Computed values

| Crystal | Space group | Method | Formation energy from the elements [eV per atom] |
|---|---|---|---|
| In4MgPd | I4/mcm | DFT-r2SCAN | -0.3 |